Computed values

CH₃C(C)CH₃ on the Al-terminated (110) surface of D0₂₃ ZrAl₃
functional: rev-vdW-DF2
d_min(C–Al), adsorbate C to surface Al: 1.97 angstrom
d_min(C–Zr), adsorbate C to surface Zr: 2.56 angstrom
longest C–C bond in the adsorbed species: 1.51 angstrom